At the HSE06 level, AsGa₂In₄Sb₅ (space group P3m1) shows a calculated electronic band gap of 0.00 eV.
At the HSE06 level, AlPd₂ (space group Cmc2₁) (same cell size and shape as Au₂Al) (remark: doubtful: it relaxed to a cell whose proportions differ from the given one's by over 8%) shows a calculated electronic band gap of 0.00 eV.
At the HSE06 level, AcHgO6I (space group P312) (+2% biaxial strain in the (10-10) plane) shows a calculated electronic band gap of 3.01 eV.
At the HSE06 level, FeNiPt₂ (space group P4/mmm) (uniaxially strained by -2.25% along [001]) shows a calculated electronic band gap of 0.00 eV.
At the mBEEF level, AgPdScZn (space group F-43m) shows a calculated electronic band gap of 0.00 eV.
At the HSEsol level, ordered SrSe₀.₅Te₀.₅ (space group R-3m) shows a calculated electronic band gap of 2.35 eV.
According to HSE06, aluminum niobate (space group I4₁md) has a calculated electronic band gap of 3.65 eV.
According to rMGGAC, Te (space group P3121) (+0.5% uniaxial strain along [0001]) has a calculated electronic band gap of 1.09 eV. When unstrained Te (P3121) is measured, the band gap is 0.33 eV (0 K).
At the PBEsol+D3(BJ) level, KSbTe2 (space group R-3m) shows a calculated electronic band gap of 0.69 eV.
At the HSEsol level, CaSnZn (space group P4/nmm) shows a calculated electronic band gap of 0.00 eV.
According to HSE06, magnesium orthovanadate (space group Cmce) has a calculated electronic band gap of 4.96 eV. In experiments on Mg3V2O8 (Cmce), the optical gap is 3.85 eV (fundamental absorption boundary, optical absorption).
According to MN12-SX, AlCu₂GaS₂Se₂ (space group C2) has a calculated electronic band gap of 2.25 eV.